amorphous Al2O3 with 7.2 OH per nm², surface O atom (bonded to 3 Al; accepting an H bond from O; 2.9 Å below the adsorbate-free surface's top heavy atom) beside reacted SiCl2 (turned into Cl2HOSi (with OH from the slab, on Al)), coverage 0.90 per nm²; r2SCAN+rVV10 (remark: one small patch, and a learned potential made the glass; the surface is metastable, as it has a lower form; other products may be lower); minimum bond distance r_min(O–Al) 1.78 Å; length of the longest oxygen–aluminum bond 1.96 Å; acceptor···H separation in the H bond accepted from O–H 1.59 Å
surface step NH3* + Br* → NH2* + HBr* on the Al/Sc-terminated (111) face of Al3Sc; r2SCAN+rVV10//rev-vdW-DF2 (remark: not checked against measurements); reaction energy with each species adsorbed separately 1.52 eV
the aqueous cleavage of the Si-O bond of Si(OH)2F-OSiH3 (a cluster model of SiO2) by HCl, 3 further explicit waters, etchant at 1 mol/L, its parts already together, an alternative to the lowest path found, associative path; r2SCAN-D4/SMD//B3LYP-D4 (remark: this method missed its lab check); largest free energy barrier at 25 °C measured from the reactants or any preceding minimum 94.6 kJ/mol
NH2/NH-terminated β-Si3N4(0001) (6.0 NH2/nm², 6.0 NH/nm²), etch step (*N)SnF3 + HF(g) → *NH + SnF4(g) (HF breaking the last Sn-N back bond; once the site has reacted with 2 HF; Sn in place of the reacting Si atom; the site also has a dative bond to *NH; the site also has a dative bond to *NH2), simulation cell of 1.50 nm²; transition-state theory on RPBE//r2SCAN+rVV10 (remark: r2SCAN+rVV10 missed its lab check on barriers; the products lie above the transition state); log10 reaction rate (s⁻¹ per free site, from gas, 1 Torr, 250 °C) -5.3; log10 reaction rate (s⁻¹ per free site, from gas, 1 Torr, 600 °C) -2.2; base-10 logarithm of the first-order rate constant in s⁻¹ for reaction of the adsorbed reactant at 25 °C -8.0; base-10 logarithm of the first-order rate constant in s⁻¹ for reaction of the adsorbed reactant at 250 °C 0.7; base-10 logarithm of the first-order rate constant in s⁻¹ for reaction of the adsorbed reactant at 600 °C 5.3
amorphous SiO2 with 4.1 OH/nm², band of the antisymmetric Si-O stretch of O bonded to two Si (mixed with the rock of CH3 bonded to N; one mode per cell) at the reacting site after the step O-H* + SiMe3(NMe2) → O-SiMe2(NMe2)* + CH4, in-plane cell area of 1.5 nm²; PBEsol (remark: not checked against measurements; one small patch, and a learned potential made the glass; the product may have lower forms); infrared intensity per cell for polarization perpendicular to the surface 210 km/mol
aqueous half-reaction [Co(C4H4O6)(H2O)4]⁺ + e⁻ ⇌ [Co(C4H4O6)(H2O)3] + H2O, ligand, in any protonation state: L-tartrate; r2SCAN-D4/SMD//B3LYP-D4 with no outer waters and a literature proton hydration energy (remark: the same calculation in ωB97M-V/SMD missed its lab check; the method's mean absolute error on like measurements is 0.26 V); standard reduction potential vs. SHE 0.95 V
amorphous InGaZnO4 with 6.9 OH per nm², surface O atom (bonded to Zn and Ga, and to B of the adsorbate; 0.5 Å below the adsorbate-free surface's top heavy atom) beside reacted B2H6 (split into B2H5 (on O) and H (on Ga)), coverage 0.86 per nm²; r2SCAN ΔSCF on r2SCAN+rVV10 geometries (remark: its lab check passed, but had no case like this; one small patch, and a learned potential made the glass; the surface is metastable, as it has a lower form; other products may be lower); binding energy Eb of the oxygen 1s level with respect to the vacuum level of the surface without adsorbates (calibrated to one measured line) 536.48 eV; ΔBE(O 1s) vs. the substrate peak 1.94 eV; initial-state component of the O 1s binding energy shift with respect to the substrate line 0.88 eV; final-state component of the O 1s CLS (referenced to the substrate line) 1.06 eV
reaction Ru(CH2CHCHCH2)(PhEt)* → Ru(cyclo[C(CHCH3)CHCHCHCHCH])(CH2CHCHCH2)* + H* on Ru(0001) precovered with 10.1 H per nm², 1.59 nm² cell, PhEt: ethylbenzene; harmonic transition-state theory on RPBE//rev-vdW-DF2 (remark: the search may have missed a lower arrangement of the layer; may be too fast, as any rise to the separated fragments isn't counted); lg(k_fwd/s⁻¹) at 200 °C 6.1; lg(k_fwd/s⁻¹) at 300 °C 7.2; lg(k_fwd/s⁻¹) at 400 °C 8.0; decadic logarithm of the reactive sticking coefficient at 300 °C in the absence of blocking by the layer -11.4